{"compound": "tetragonal sodium gold oxide Na2AuO2", "space_group": "No. 139", "method": "DFT-HSE06", "theoretical VBM–CBM gap [eV]": 0.00}